DFT results

Formula & Symmetry & Theory & H2InI5–H2InBr5 mixing energy (P1 endmembers as reference) [meV per atom] \\
\hline
H2InI3Br2 & P1 & PBEsol+D3(BJ) & 11.94 \\